Computed values

AgAlSiSe₄ [#82] / PBEsol / bulk modulus B0: 38 GPa
Al5AsTe2Se2 [Immm] / LDA / atomic volume: 21 Å3/atom
(010) TiNiSi-type MnNiGe surface, film 7.3 angstroms in thickness / N12 / workfunction: 4.2 eV
(101̄0) SrAu₂Cu surface [#166], film 10.2 angstroms in thickness / WC / mean density of states in a window of roughly ±0.2 eV centred on EF: 0.335 states/eV per atom
V₃Al [#123] / HSE06 / mean density of states in a window of roughly ±0.4 eV centred on EF: 0.529 states/eV per atom
(101̄0) FrMnBr₃ surface [#194], film 13.2 angstroms in thickness / r2SCAN (remark: not the ground state) / γ_surf: 0.1 J m-2
MgNi₆As₃P [#187] / PBEsol / atomic volume: 13 Å3/atom
AgCu₂Sn₄, (101̄1) thin film, ca. 7 Å thick, in the ordered crystal's own setting, outermost Sn sites occupied by Bi / PBEsol / avg. NN distance rNN: 2.674 Å / thickness d from the bottommost to the topmost atom: 6.498 Å / nearest-neighbor distance between a substituted site and the rest of the film: 2.777 Å
Y₃ZnN [#63] / HSE06 (remark: doubtful: it includes the strain energy of another functional's geometry) / heat of formation: -0.8 eV per atom
(001) Hf₃AuGa₃ surface [#12], film 12.5 angstroms in thickness / r2SCAN / avg. NN distance rNN: 2.607 Å / extent of the slab's atomic coordinates along the surface normal: 11.02 Å / shortest interatomic distance: 2.441 Å
Mn3Fe2Pd2Ni3 [P4mm] / PET-OMat-S (machine-learned potential) / elastic modulus C44: 96.02 GPa / Poisson's ratio (Hill): 0.324
Hf4ZrTiN6 [P3], neutral N vacancy, 36-atom cell, from the pure elements / PET-OMAD-S (machine-learned potential) / formation energy: 3.3 eV
Sc₄MnCrCo₆ [#12] / r2SCAN / mean density of states in a window of roughly ±0.4 eV centred on EF: 0.546 states/eV per atom / spin polarization near EF: 19.72 % / max. atomic spin moment ms: 3.363 μB
Ni5O8 [R-3m], S substituting for O (3-fold site), 1 in 16 / r2SCAN (remark: doubtful: it includes the strain energy of another functional's geometry) / substitution energy: 1.2 eV
Au3Ag4 [Immm], (010) surface, 4.1 Å film / HSE06 (remark: doubtful: it includes the strain energy of another functional's geometry) / γ_surf: 0.9 J m-2
(100) ordered ZnS₀.₂Se₀.₄Te₀.₄ surface [#119], film 6.1 angstroms in thickness / HSE06 / calculated band-gap energy: 2.3 eV